DFT results

* orthorhombic TiHfSc4O10 (space group Amm2): SCAN (remark: doubtful: it includes the strain energy of another functional's geometry) E_form -3.8 eV/atom